Calculated properties

| Crystal | Space group | Case | Functional | Remark | Result | experimental value |
|---|---|---|---|---|---|---|
| epsilon-FeSi | P2₁3 | -3% [001] uniaxial strain | r2SCAN | - | minimum optical phonon frequency ω_min at the Γ point (imaginary modes negative) 228.1 cm⁻¹ | - |
| GaAl3N4 | Cm | Cm order | PET-OMat-S (machine-learned potential) | - | volume 10.9 Å^3/atom | - |
| MnCoB8 | P2/m | +3% biaxial strain in the (001) plane | vdW-DF-cx | - | near-Fermi-level density of states (DOS, window half-width ≈ 0.2 eV) 0.435 states/eV per atom; degree of spin polarisation around EF -3.20 %; largest atomic spin magnetic moment 0.538 μB | - |
| C15 ScAl₂ | - | - | PW91 | doubtful: it includes the strain energy of another functional's geometry | E_f -0.49 eV per atom | formation enthalpy = -141.6 kJ/mol (reaction calorimetry) |
| Ta₃SbO₁₀ | Pm | +0.75% [010] uniaxial strain | PET-OMat-S+D3(BJ) (machine-learned potential) | - | strain-induced change in total energy 1.344 meV atom⁻¹; σ (uniaxial, tension positive) 4.326 GPa | - |
| Ta3Al3C5 | P63/mmc | - | PBEsol | - | near-Fermi-level density of states (DOS, window half-width ≈ 0.4 eV) 0.258 states/eV per atom | - |
| TaWSe₄ | P6̄m2 | +1.5% [112̄0] uniaxial strain | TPSS | - | near-Fermi-level density of states (DOS, window half-width ≈ 0.2 eV) 0.417 states/eV per atom | - |
| ordered WS₀.₇₅Se₁.₂₅ | P3m1 | +1% biaxial strain parallel to (0001) | HSE06@PBE | - | calculated direct band gap 1.265 eV | - |